First-principles data

At the r²SCAN+rVV10 with HSE06 band edges level, interstitial Ta in Ge4SeS3 (space group P-1, no. 2) (an ordered alloy, in the growth that favours it most, with chemical potentials relative to the elements of -2.44 eV for Ta) (remark: a lower state may be missing; not checked against measurements) shows a formation energy E_f of the defect with charge +4 for a Fermi level at the top of the valence band of 2.05 eV, a formation energy E_f of the defect with charge +3 for a Fermi level at the top of the valence band of 2.36 eV, a formation energy E_f of the defect with charge +2 for a Fermi level at the top of the valence band of 3.12 eV, a formation energy E_f of the defect with charge +1 for a Fermi level at the top of the valence band of 3.90 eV, a formation energy E_f of the defect with charge 0 for a Fermi level at the top of the valence band of 4.82 eV and a formation energy E_f of the defect with charge -1 for a Fermi level at the top of the valence band of 5.75 eV.
According to DD-RSH-CAM, Ir incorporated on the Ga sublattice in cubic gallium monophosphide has a ZPL energy for hole capture by the -1 charge state of 1.42 eV, a Franck–Condon relaxation energy on hole trapping by the -1 charge state of 0.19 eV, a ⟨ħω⟩ (h⁺ capture, initial q = -1) of 30 meV, a S (Huang–Rhys, lower bound) for h⁺ capture at q = -1 of 6.4, a classical hole capture barrier (q = -1) of 1.96 eV and a peak photon energy emitted if hole capture by the -1 charge state is radiative of 1.23 eV.
According to r²SCAN+rVV10, the reaction SH* → S* + H* (decomposition of an adsorbed fragment; the group's H moves to a surface As atom that is three or more bonds from its site, and its S atom bonds to a surface In atom that is two bonds from its site) at two bonded surface atoms (In-SH and As-H) on otherwise unpassivated InAs(110) surface (1.57 nm² cell) has a zero-point energy difference between transition state and initial state of -0.04 eV and a change in zero-point energy on reaction of -0.02 eV.
At the DFT (r2SCAN) level, an ordered alloy with P on 1 of 8 N sites in TiN (space group Fm-3m) (neutral Ti8N7P cell of symmetry Fm-3m, in tension along [100], other stresses relaxed) shows a transverse strain ε_[010] under an applied tensile strain of 1% of -0.2 %, a transverse strain ε_[010] under an applied tensile strain of 2.5% of -0.4 %, a transverse strain ε_[010] under an applied tensile strain of 5% of -0.8 %, a transverse strain ε_[010] under an applied tensile strain of 7.5% of -1.2 %, a transverse strain ε_[010] under an applied tensile strain of 10% of -1.5 % and a transverse strain ε_[010] under an applied tensile strain of 12.5% of -1.8 %.
According to HSE06 on r²SCAN geometries, an O atom (bonded to 2 In and 2 Zn; to 2 In and 1 Zn without the defect; 3.90 Å from the defect) at interstitial H (charge -1; as a hydroxyl; nearest metals In at 2.6 Å, In at 2.7 Å, Ga at 2.7 Å, In at 2.8 Å and In at 3.0 Å) in amorphous indium gallium zinc oxide with an atomic ratio of In:Ga:Zn = 2:1:2 (remark: such values missed their lab check; a learned potential made the glass; it may ionize in a larger cell; metals trap two of the electrons, and in HSE06 such forms are almost never as stable as charge +1; includes a lasting rearrangement of the glass) has a ¹⁷O quadrupolar coupling constant C_Q of 3.69 MHz.
According to HSE06 ΔSCF on r²SCAN geometries, interstitial W in monoclinic hafnium(IV) oxide (charge +4, atom: Hf with 7 O at 2.01 to 2.34 Å and 1 W at 2.51 Å, 2.5 Å from the defect) (remark: such values missed their lab check, which had only other elements; the ground state's spin is unsure; the frozen core may make Hf's shifts 10 to 20% too large) has a change in hafnium 4f binding energy from its perfect-crystal value of -0.12 eV.
At the DFT (r2SCAN) level, SnO2 (P42/mnm) with V on 4.17% of the Sn sites (1.1×10²¹ cm⁻³) (periodic array of neutral dopants, at the undoped r2SCAN lattice, no spin-orbit coupling) (remark: not checked against measurements) shows a centroid of the lowest majority-spin V d-derived conduction-band level above the VBM of 2.28 eV, a bottom of the lowest-lying majority-spin vanadium d band in the conduction band above the valence-band edge of 2.14 eV, an upper band edge of the lowest majority-channel V d state in the conduction band relative to the VBM of 2.41 eV, an occupancy of the lowest majority-spin V d level in the conduction band of 0.0 % and a V site-projected fraction of the lowest majority-channel V d-like CB state of 82 %.
At the DFT (r2SCAN) level, Al incorporated on the Zr sublattice adjacent to Sr incorporated on the Zr sublattice in m-zirconium(IV) oxide (charge -3) (remark: such values missed their lab check) shows an initial-state O 1s core-level binding-energy shift relative to the perfect crystal (single atom 3.3 Å from the defect center, lower value of the 2 inequivalent sites at that distance) of -1.03 eV, an initial-state ΔEB(O 1s) w.r.t. perfect crystal (one atom at r = 3.3 Å from defect center, higher-valued of 2 site types at this r) of -0.95 eV, an O 1s binding energy shift relative to defect-free bulk in the initial-state approximation (single atom 3.4 Å from the defect centre) of -0.70 eV, an O 1s binding energy shift relative to defect-free bulk in the initial-state approximation (single atom 3.5 Å from the defect centre) of -1.32 eV, an O 1s binding energy shift relative to defect-free bulk in the initial-state approximation (single atom 3.8 Å from the defect centre) of -0.45 eV and an O 1s binding energy shift relative to defect-free bulk in the initial-state approximation (single atom 4.0 Å from the defect centre) of -0.82 eV.
At the LDA on r²SCAN+rVV10 geometries level, a freestanding (011)-oriented Hf0.5Zr0.5O2 thin film 12 cation layers thick, cut from the ferroelectric orthorhombic Pca2_1 phase (polar axis c, Hf and Zr in alternate planes, with 3 H2O taken up on each face and 1 × (H⁺ taken off on the positive face and H⁺ added on the negative face) per 37 Å² cell) (remark: not checked against measurements; some molecules are loosely bound and turn easily; sensitive to the arrangement of H) shows a vacuum level difference between the polar faces (positive minus negative) of -0.60 eV.
At the DFT (r2SCAN) level, O bound to the N vacancy in Nb4N3 (space group I4/mmm, no. 139) (the lowest of the inequivalent N sites, O next to 6 Nb, including the vacancy's formation, O taken from H2O with release of H2, removed N referred to the pure element) (remark: not checked against measurements) shows a dissolution energy neglecting zero-point vibrations of 1.17 eV and an E_sol (with ZPE) of 0.94 eV.
According to HSE06 on r²SCAN geometries, an O atom (bonded to 3 Ga; 3.34 Å from the defect) at interstitial H (charge +1; as a hydroxyl; nearest metals Ga at 2.4 Å, Zn at 2.5 Å, Zn at 2.5 Å, Ga at 2.6 Å and Ga at 2.8 Å) in amorphous gallium zinc oxide with an atomic Ga:Zn ratio of 5:1 (remark: such values missed their lab check; a learned potential made the glass) has a ¹⁷O quadrupolar coupling constant C_Q of 3.52 MHz.
According to RPBE//rev-vdW-DF2, the bond scission step SiH2Cl2* → SiHCl2* + H* on the Ni/Si-terminated (111) facet of NiSi at an initial coverage of 6.9 Cl* per nm² (1.16 nm² cell) (remark: it binds differently on the clean surface) has a transition-state destabilization relative to the clean surface, both energies referenced to the gas (positive = less stable) of 1.14 eV.
According to ωB97M-V/SMD//B3LYP-D4, the aqueous cleavage of the Sc-N bond of ScF2(H2O)-NHSc(OH)2(H2O) (a cluster model of ScN) by HCl (3 further explicit waters, etchant at 1 mol/L, its parts already together, a path on which the metal first binds the new group) (remark: this method missed its lab check; includes the metal's uptake of water; the metal may hold too few waters; forms with a further bridge, which can be much lower, were left out) has a relative electronic energy of the pre-reactive complex (separated reactants set to zero) of -207.0 kJ mol⁻¹, an electronic energy change from the separated reactants to the first transition state (forming the Sc-Cl bond) of -183.8 kJ mol⁻¹, an electronic energy ΔE of the intact-bond intermediate with a new non-aqua ligand on the metal, measured from the isolated reactants of -206.4 kJ mol⁻¹, a ΔE(TS2, Sc–N cleavage + H transfer) vs. separated reactants of -148.7 kJ mol⁻¹ and an electronic energy of the post-reaction complex with respect to the separated reactants of -255.8 kJ mol⁻¹.
At the r²SCAN+rVV10 level, the band of the symmetric Mo-N stretch of NH bonded to two Mo and N (mixed with the skeletal bend at NH bonded to two Mo and N; one mode per cell) at the reacting site after the step N2H4 → NHNH2* + H* (N2H4 dissociates at a bond to H) on bare Mo(110) surface (1.1 nm² cell) (remark: not checked against measurements; the product may have lower forms) shows an infrared band strength per cell for out-of-plane polarisation of 0.3 km/mol.
According to HSE06 on r²SCAN+rVV10 geometries, wurtzite AlN with Zn on 8.33% of the cation sites and Zr on 8.33% of the cation sites ((0001) film at -1% biaxial strain, one quasi-random Al40Zn4Zr4N48 cell, uniform polarization reversal through the layered hexagonal structure) (remark: not checked against measurements) has a polarization reversal barrier of 423.2 meV per formula unit.
According to TASK, a V_O–H pair near the monoclinic HfO2(001)/amorphous SiO2 heterointerface (0.7 Å into the monoclinic HfO2 from interface 1) (remark: one site in one model; a metastable level in HSE06; the passivant doesn't stay bonded at the defect; a nearby site is lower; a lower state of another sort isn't counted; includes a wider rearrangement of the stack; its depth differs with its charge; the same calculation in HSE06 missed its lab check) has an E(+3/+2) − Ev, m-HfO2 of 5.10 eV.
According to hybrid DFT (HSE06), Pca2₁ ZrO2 with 6.25% Na on cation sites, compensated by vacancies on 4.69% of O sites (stress-free, one quasi-random Zr30Na2O61 cell, single domain, axis 1 the long one and 3 along the polarization as counted from fluorite) (remark: not checked against measurements) has a C44 of 70 GPa, a C55 of 64 GPa and a C66 of 89 GPa.
At the transition-state theory on r²SCAN+rVV10 level, a single Ti adatom on monolayer WSe2 under 1.5% of biaxial tension (remark: this method missed its lab check on barriers) shows a single-path hopping rate in the most favourable direction at 25 °C of 2.3e+07 s⁻¹, a single-path hopping rate in the most favourable direction at 100 °C of 3.5e+08 s⁻¹, a single-path hopping rate in the most favourable direction at 250 °C of 7.7e+09 s⁻¹ and a single-path hopping rate in the most favourable direction at 400 °C of 4.3e+10 s⁻¹.
According to DFT (r2SCAN), Ga diffusion by exchange with a vacancy in hafnium(IV) carbide (space group Fm-3m, no. 225) (on C's site, paired with a vacancy of C, rich limits set by the pure elements or spontaneous vacancies, ignoring other compounds) (remark: this method missed its lab check; diffusion in real samples may be far faster) has a diffusion activation energy at the equilibrium vacancy concentration under Hf-rich conditions of 3.27 eV and a diffusion activation energy at the equilibrium vacancy concentration under C-rich conditions of 4.72 eV.
At the hybrid DFT (HSE06) level, amorphous indium silicon oxide (In:Si = 14:1 in atomic ratio) with interstitial hydrogen (remark: a learned potential made the glass; not checked against measurements) shows a standard deviation among sites of the lowest single-hop oxygen-to-oxygen proton hopping barrier, charge state +1 of 0.14 eV.
At the LAK on r²SCAN geometries level, an H atom (neighbours In at 1.83 Å (which has 5 O), In at 1.97 Å (4 O); nearest O at 2.79 and 2.79 Å) at an O vacancy holding one H (charge 0; as H on metal; the missing O was bonded to 3 In; nearest metals In at 2.0 Å, In at 2.1 Å, In at 2.1 Å, Ga at 3.5 Å and In at 3.8 Å) in amorphous indium gallium zinc oxide with an atomic ratio of In:Ga:Zn = 3:1:1 (remark: a learned potential made the glass; it may ionize in a larger cell; this form is never the stable one in HSE06) shows a s-projected atomic spin population (PAW sphere) of 0.025 electrons.
According to r²SCAN+rVV10//rev-vdW-DF2, SiH3Cl* → SiH2Cl* + H* on Si-terminated C54-TiSi2(111) with 15.4 F/nm² preadsorbed (1.36 nm² cell) (remark: the same calculation in rev-vdW-DF2 missed its lab check on clean surfaces' barriers; the surface itself rearranges; the layer rearranges into a lower form than its reference; the layer has a lower arrangement that the search missed; the barrier may be too high, as the path starts above the reactants' lowest state; counts from the reactant's rearranged layer; the top may be too high, as its layer is in a higher form than the reactant's; may include a further rebuilding of the surface) has an activation energy (Ea) relative to the adsorbed reactant state of 2.26 eV.
At the DFT (r2SCAN) level, N_O defect near the interface between amorphous SiO2 and the amorphous InGaZnO4 beneath it (0.8 Å into the amorphous InGaZnO4 from interface 1, at a site bonded to 1 Ga + 1 In + 1 Si, Fermi level at the VBM of amorphous InGaZnO4, against N2 molecules and O2 molecules) (remark: one site in one model; includes a wider rearrangement of the stack; not converged with the cell's size; not checked against measurements) shows an E^f (q = +3) of 1.22 eV and an E^f (q = +2) of 2.81 eV.
At the HSE06 ΔSCF level, an O atom (bonded to 3 La at 2.25 to 2.35 Å; 3.8 Å from the defect's centre; 6.1 Å into the amorphous La2O3 from the interface) at an O vacancy (charge 0; 3.5 Å into the amorphous La2O3 from the interface) in a stack of a-La2O3 on a-HfO2 (remark: atoms' shifts narrowly missed their lab check; one small model of the interface; includes a wider rearrangement of the stack; atoms move off their sites; the atoms were relaxed in a higher electronic state) shows an O 1s binding energy shift with respect to the same atom without the defect of 0.06 eV.
According to harmonic transition-state theory on rev-vdW-DF2, the reaction Cu(acac)2* + H* → Cu(acac)* + Hacac* on Al/Cu-terminated θ-CuAl2(101) (Hacac: acetylacetone (enol), acac: acetylacetonate) (remark: this method missed its lab check on barriers; the path may rise further; the barrier may be far too high, as the path may not begin at the reactant's lowest pose; only an estimate, as no saddle converged) has a log10 of the site-normalized forward rate constant in s⁻¹ at unit coverages, 200 °C of -0.8, a log10 of the site-normalized forward rate constant in s⁻¹ at unit coverages, 300 °C of 1.6, a log10 of the site-normalized forward rate constant in s⁻¹ at unit coverages, 400 °C of 3.3 and a log10 of the backward rate constant in site⁻¹ s⁻¹ at 300 °C and unit coverages of 8.0.
According to DD-r²SCAN, F incorporated on the O sublattice adjacent to a missing Be atom in wurtzite beryllium monoxide (space group P6_3mc, no. 186) (in its lowest form at each charge) (remark: not checked against measurements) has a defect relaxation volume for q = 0 of 2.9 Å³, a strain derivative of the formation energy in charge state 0 under tensile biaxial strain in the (001) plane of -58 meV/%, a dE_f/dε for uniaxial stress ∥ [100] (ε > 0 in tension, q = 0, min. over orientations) of -38 meV/% and a strain derivative of the defect formation energy for uniaxial stress along [100] (tensile strain positive), charge state 0, maximum over defect orientations of -7 meV/%.
At the DFT (r2SCAN) level, Mg/V co-substituted wurtzite AlN with cation-site fractions of 25% Mg and 12.5% V (stress-free, one quasi-random Al30Mg12V6N48 cell, uniform polarization reversal through the layered hexagonal structure) (remark: not checked against measurements) shows a polarization reversal barrier of 88.0 meV per formula unit, a ΔE(reversed − initial), same dopant site occupancy of -1.1 meV per formula unit and a Ps = ΔP/2 along the c axis of 127.8 μC cm⁻².
At the DFT (r2SCAN) level, a free-standing 0.79 nm thick (001) film of W2N (space group I41/amd) (12 atomic layers, both faces W-terminated and cut 0.14 Å above the next N layer, 300 K, current along the more conductive in-plane <100> axis) (remark: not checked against measurements) shows a ballistic conductance per unit width at E − EF = -0.2 eV of 8.54 G₀/nm, a ballistic conductance per unit width at E − EF = -0.1 eV of 8.63 G₀/nm, a ballistic conductance per unit width at E − EF = +0.1 eV of 7.44 G₀/nm and a ballistic conductance per unit width at E − EF = +0.2 eV of 7.59 G₀/nm.
According to PBE0-D3(BJ)/SMD//B3LYP-D4, aqueous-phase scission of the germanium–silicon bond in GeH2(SiH3)-SiH3 (a molecular model for SiGe) by HF (2 further explicit waters, etchant at 1 mol/L, direct path with no adduct) (remark: this method missed its lab check; the change with temperature is unreliable; ωB97M-V's barriers for Ge and SiGe are far above those from measured etch rates) has a log10 k (Eyring, per bond, k in s⁻¹, 80 °C, 1 M etchant) of -16.2.
According to r²SCAN+rVV10, the reaction MoCl5 → MoCl4* + Cl* (dissociative adsorption) on bare Pt(111) surface (1.07 nm² cell) (remark: this method missed its lab check on barriers; its electronic state is in doubt) has a forward reaction barrier from the adsorbed state of 0.18 eV, a TS energy vs. separated reactants of -3.11 eV and an activation energy of the reverse reaction of 0.31 eV.
At the ωB97X-D3(BJ) level, gaseous Zr(OMe)4(PH3)⁻ (doublet, anion of: tetramethoxo(phosphine)zirconium) (remark: the ion is at best metastable) shows a Hirshfeld atomic charge of Zr of 0.58 e, a lowest net charge (Hirshfeld) on an individual methoxido ligand of -0.36 e, a maximum Hirshfeld charge among the OMe ligands of -0.35 e, a sum of Hirshfeld atomic charges over the phosphine ligand of -0.16 e, a Hirshfeld atomic spin population of zirconium of 0.42 and a lowest single-ligand methoxide spin population (Hirshfeld analysis) of 0.01.
According to DFT (LDA), polar orthorhombic ZrO2 (space group Pca2_1) with 3.12% of the cations replaced by Al and 1.56% of the anions replaced by H (stress-free, one quasi-random Zr31AlO63H cell, uniform polarization reversal through the tetragonal structure) (remark: the same calculation in r2SCAN+rVV10 missed its lab check; real films switch at far lower fields) has an intrinsic Ec from the steepest slope of the path (forward) of 9.9 MV/cm and an Ec (intrinsic, max. path slope, backward) of 8.4 MV/cm.